Computed values

At the r2SCAN meta-GGA level, Co2 Cr1 (Cmcm) shows a second-order elastic constant C$_{11}$ of 212 GPa, a second-order elastic constant C$_{12}$ of 129 GPa, a second-order elastic constant C$_{13}$ of 40.7 GPa, a second-order elastic constant C$_{22}$ of 336 GPa, a second-order elastic constant C$_{23}$ of 49.5 GPa and a second-order elastic constant C$_{33}$ of 328 GPa.